[WC] rock salt lutetium(III) nitride: density of states within about 0.2 eV of the Fermi energy = 0.038 states/eV per atom
[r²SCAN] Rh-Cu compound RhCu (space group Cmmm), external pressure of 12 GPa: density of states within about 0.2 eV of the Fermi energy = 1.139 states/eV per atom, average band velocity magnitude at EF = 3.824 10⁵ m/s
[optB88-vdW] Pd-Cu-In compound PdCuIn (space group P3m1): density of states within about 0.2 eV of the Fermi energy = 0.372 states/eV per atom, average band velocity magnitude at EF = 8.151 10⁵ m/s
[r²SCAN] titanium tantalum silicide TiTaSi2 (space group P-6m2), shear strain of +3.38% between the [11-20] and [0001] directions: density of states within about 0.2 eV of the Fermi energy = 0.398 states/eV per atom, average band velocity magnitude at EF = 6.969 10⁵ m/s, E(ε) − E(0) = 6.648 meV atom⁻¹, tangential stress = 4.074 GPa
[GGA-PBE] TaWCN (space group Pmm2), uniaxial strain ε = +3% along [001]: density of states within about 0.2 eV of the Fermi energy = 0.097 states/eV per atom, E(ε) − E(0) = 16.31 meV atom⁻¹, uniaxial stress (tension positive) = 16.04 GPa
[LAK] tantalum platinum germanide TaPtGe (space group P4/nmm): density of states within about 0.2 eV of the Fermi energy = 0.642 states/eV per atom
[PBE+D3] ordered CdS0.4Se0.6 (space group C2/m), shear strain of +4.5% between the [100] and [010] directions: density of states within about 0.2 eV of the Fermi energy = 0.102 states/eV per atom
[r²SCAN] iron platinum silicide FePtSi4 (space group R-3m), constrained to the FeNiSi4 lattice: density of states within about 0.2 eV of the Fermi energy = 0.327 states/eV per atom
[SCAN] magnesium mercury tin sulfide Mg2HgSn2S5 (space group I4/mmm) (remark: doubtful): density of states within about 0.2 eV of the Fermi energy = 0.172 states/eV per atom
[GGA-PBE] palladium nickel silicide Pd2NiSi6 (space group P-3m1): density of states within about 0.2 eV of the Fermi energy = 0.337 states/eV per atom
[DFT-LDA] Cu-Zn-Sn compound CuZn3Sn2 (space group Pmm2), (100) plane strained biaxially by +1.5%: density of states within about 0.2 eV of the Fermi energy = 0.293 states/eV per atom, mean in-plane stress (negative in compression) = 2.506 GPa
[GGA-PBEsol] TiC (space group Fm-3m), on the lattice of VC: density of states within about 0.2 eV of the Fermi energy = 0.136 states/eV per atom